Calculated properties

Ta9Sn2Pb (space group C2/m), -3.6% biaxial strain in the (100) plane by DFT (PBEsol) (remark: doubtful) => average in-plane stress (σ_xx + σ_yy)/2 (tensile > 0) -3.052 GPa
Ba2 Bi3 P1 Zn4 (space group C222), under biaxial strain of +3% in the (001) plane, other dimensions fixed by DFT (PBEsol) => average in-plane stress (σ_xx + σ_yy)/2 (tensile > 0) 3.067 GPa
GeAs2Te4 (space group R-3m), +2.4% biaxial strain in the (0001) plane by rVV10 => average in-plane stress (σ_xx + σ_yy)/2 (tensile > 0) 1.741 GPa
Se3 W1 (space group Pm-3m), under biaxial strain of +2.4% in the (001) plane, other dimensions fixed by r2SCAN meta-GGA => average in-plane stress (σ_xx + σ_yy)/2 (tensile > 0) 4.095 GPa
As1 Ga3 In1 P3 (space group R3m), -1.5% isotropic strain within the (0001) plane by MS0 => average in-plane stress (σ_xx + σ_yy)/2 (tensile > 0) -2.638 GPa
S1 Se1 Sn4 Te2 (space group R3m), +2.4% isotropic strain within the (11-20) plane by r2SCAN meta-GGA => average in-plane stress (σ_xx + σ_yy)/2 (tensile > 0) 1.267 GPa
pyrochlore-type Sc2Si2O7, -3% isotropic strain within the (111) plane by DFT (PBEsol) => average in-plane stress (σ_xx + σ_yy)/2 (tensile > 0) -16.45 GPa
Sr2ZnTe2F2 (space group P-4m2), +3.6% biaxial strain in the (100) plane, other dimensions held by TM => average in-plane stress (σ_xx + σ_yy)/2 (tensile > 0) 3.737 GPa
zinc-blende HgSe, +1% isotropic strain within the (110) plane by HSE06 hybrid DFT => average in-plane stress (σ_xx + σ_yy)/2 (tensile > 0) 0.764 GPa
O2 Si1 (space group Cc), under biaxial strain of +1.6% in the (010) plane, other dimensions fixed by BKS (force field) (remark: doubtful: it relaxed to a cell whose proportions differ from the given one's by over 8%) => average in-plane stress (σ_xx + σ_yy)/2 (tensile > 0) 2.420 GPa
eta-Mn3N2, -1.5% isotropic strain within the (001) plane by DFT (PBEsol) (remark: doubtful: two programs disagree under PBEsol) => average in-plane stress (σ_xx + σ_yy)/2 (tensile > 0) -5.689 GPa
Bi1 Ca1 (space group P63/mmc), +0.8% isotropic strain within the (0001) plane by HSE06 hybrid DFT => average in-plane stress (σ_xx + σ_yy)/2 (tensile > 0) 0.691 GPa
Al2 Ru3 W1 (space group P4/mmm), +1% isotropic strain within the (100) plane by PET-OMat-S (machine-learned potential) => average in-plane stress (σ_xx + σ_yy)/2 (tensile > 0) 3.142 GPa
NaAlSe2 (space group C2/c), +0.8% biaxial strain in the (001) plane by r2SCAN-L => average in-plane stress (σ_xx + σ_yy)/2 (tensile > 0) 0.096 GPa
Mo2 S1 Se1 Te2 (space group R3m), +2.4% isotropic strain within the (0001) plane by r2SCAN+rVV10 => average in-plane stress (σ_xx + σ_yy)/2 (tensile > 0) 4.337 GPa
O3 W1 (space group P-421m), under biaxial strain of -2.25% in the (100) plane, other dimensions fixed by TM => average in-plane stress (σ_xx + σ_yy)/2 (tensile > 0) 1.701 GPa